Crystal & Symmetry & System & Method & Result \\
\hline
Li$_{2}$KSb & Fm$\bar{3}$m & - & r²SCAN+rVV10 & ΔH$_{f}$ -0.63 eV atom⁻¹ \\
paracostibite cobalt antimony sulfide & - & - & DFT-r2SCAN & magnetic moment 0.00 μB per atom \\
RuGaO$_{4}$ & P2/c & - & DFT-r2SCAN & shear modulus G 106 GPa; Young's modulus 274 GPa \\
disulfur dinitride (S$_{2}$N$_{2}$) & P2$_{1}$/c & (012) surface plane & r²SCAN+rVV10 & γ$_{surf}$ 0.19 J/m² \\
RhNiSr$_{2}$ & P2$_{1}$/m & - & DFT-r2SCAN & maximum atomic magnetic moment μ$_{max}$ 0.50 Bohr magnetons; magnetization 0.00 T; spin polarization ratio at the Fermi energy (absolute value) 0.00 %; min(E$_{non}$-FM) − E$_{FM}$ -8 meV per magnetic atom \\
ordered Mg$_{0.4}$Cd$_{0.6}$Te$_{0.2}$S$_{0.8}$ & P2$_{1}$ & - & DFT-r2SCAN & magnetic moment 0.00 μB per atom \\
Fe$_{5}$ZrSi$_{3}$ (102) surface & P2$_{1}$/m & - & DFT-r2SCAN & γ$_{surf}$ 2.16 J/m² \\
HI$_{3}$ (001) surface & P$\bar{1}$ & - & r²SCAN+rVV10 & γ$_{surf}$ 0.12 J/m² \\
Pb$_{6}$Co$_{4}$Mn & Cm & - & DFT-r2SCAN & maximum atomic magnetic moment μ$_{max}$ 4.12 Bohr magnetons; magnetization 0.48 T; spin polarization ratio at the Fermi energy (absolute value) 21 % \\
Fe$_{2}$Mn$_{3}$Si$_{3}$ (11$\bar{2}$2) surface & P6$_{3}$/mcm & - & DFT-r2SCAN & γ$_{surf}$ 1.88 J/m² \\
Zr$_{3}$P & Cmcm & - & DFT-r2SCAN & magnetic moment 0.00 μB per atom \\
ordered Al$_{2}$CSe$_{0.5}$S$_{0.5}$ (102) surface & I$\bar{4}$ & - & DFT-r2SCAN & γ$_{surf}$ 1.55 J/m² \\
PtCuLa$_{4}$Ba$_{2}$O$_{10}$ & Cmmm & - & r²SCAN+U+rVV10 & density 7.52 g cm⁻³; energy relative to competing phases 0 meV atom⁻¹ \\
AlFe$_{3}$Mn (021) surface & P2$_{1}$/c & - & DFT-r2SCAN & γ$_{surf}$ 2.09 J/m² \\
chalcopyrite BeSiAs2 & I-42d & - & DFT-r2SCAN & computed band-gap energy 1.33 eV \\
GaRh$_{5}$Zr$_{2}$ (112) surface & P4/mmm & - & DFT-r2SCAN & γ$_{surf}$ 2.10 J/m² \\